Computed values

| compound | space group | method | result |
|---|---|---|---|
| tetragonal ordered Cd0.4Zn0.6O | I-4m2 | PET-OMat-S (machine-learned potential) | mean lattice thermal conductivity at 300 K 14.91 W/(m K); lattice thermal conductivity across the c axis at 300 K 17.96 W/(m K); mean lattice thermal conductivity at 300 K with a single isotope of each element 15.74 W/(m K) |
| cubic CaMg3Si2 | Pn-3m | r²SCAN | mean lattice thermal conductivity at 300 K 2.900 W/(m K); mean lattice thermal conductivity at 300 K with a single isotope of each element 2.936 W/(m K) |